[r²SCAN+rVV10] calcium titanate (100) with a molybdenum(110) overlayer (remark: this method failed a lab check: a work of adhesion's change between two substrates): W_sep = 2.03 J/m2, adhesion work (no more than twice the surface energy of the metal) = 2.03 J/m2, Young's contact angle = 113 deg